First-principles data

r²SCAN gives Cl incorporated on the Se sublattice in a sheet of MoSSe (25% Cl doping) a maximum local spin moment of 0.383 μB. LDA predicts that In<sub>4</sub>AsP<sub>3</sub> (P-43m, No. 215) (remark: doubtful: it includes the strain energy of another functional's geometry) has an excess enthalpy over a mechanical mixture of F-43m InP and F-43m InAs of 4.317 meV/atom. r²SCAN predicts that the (110) surface of NbRu2Ti (Fm-3m) (6.6 Å film) has a vacuum work function of 4.59 eV. PBE+D3(BJ) gives the neutral Hf self-interstitial in Ti<sub>3</sub>ZrHf<sub>4</sub>S<sub>16</sub> (P-3m1, No. 164) (24 atoms per supercell) a maximum host-atom displacement of 2.635 Å.